Within r²SCAN, CdBaLi2Sb2 in C2/m (remark: doubtful: the gap is so narrow that the bands may be inverted) is found to have a hole conductivity effective mass (directional harmonic mean) of 0.279 m₀. ordered Rb1.5K0.5Te in P-4m2 was studied in PBEsol+D3 (remark: doubtful), where its hole conductivity effective mass (directional harmonic mean) equals 2.132 m₀. CsAgMgTe2 in I-4m2 was studied in r²SCAN, where its hole conductivity effective mass (directional harmonic mean) equals 0.538 m₀. Within r²SCAN, BaRaCaSeO6 in F-43m (remark: doubtful) is found to have a hole conductivity effective mass (directional harmonic mean) of 1.970 m₀. CsHgBiF6 in P312 was studied in GGA-PBEsol (remark: doubtful), where its hole conductivity effective mass (directional harmonic mean) equals 5.155 m₀. Within LDA, ZnSbI in Cmcm is found to have a hole conductivity effective mass (directional harmonic mean) of 0.177 m₀. Within r2SCAN+SOC, Sc4ZnP4S in R3m is found to have a hole conductivity effective mass (directional harmonic mean) of 2.429 m₀. Within GGA-PBEsol, Pb2Zn2S3Te in Pm is found to have a hole conductivity effective mass (directional harmonic mean) of 0.790 m₀, a G_Hill of 13.55 GPa, a Hill-averaged Young's modulus of 37.04 GPa, a VRH Poisson's ratio of 0.367 and a polycrystalline longitudinal elastic wave velocity v_l of 3.218 km s⁻¹. Within GGA-PBEsol, CdZn4S3Se2 in R3m is found to have a hole conductivity effective mass (directional harmonic mean) of 0.388 m₀, a G_Hill of 27.24 GPa, a Hill-averaged Young's modulus of 72.06 GPa, an elastic stiffness constant C11 of 104.2 GPa and an elastic stiffness constant C12 of 50.65 GPa. AgYSeS in P3m1 (SL with (m, n) = (1, 1)) was studied in TASK, where its hole conductivity effective mass (directional harmonic mean) equals 0.508 m₀. MgCa2Te3 in P-3m1 was studied in WC, where its hole conductivity effective mass (directional harmonic mean) equals 0.337 m₀. Within r²SCAN, Zn3CdSeS3 in Amm2 is found to have a hole conductivity effective mass (directional harmonic mean) of 0.404 m₀ and a highest zone-center phonon frequency of the computed cell of 313.6 cm⁻¹.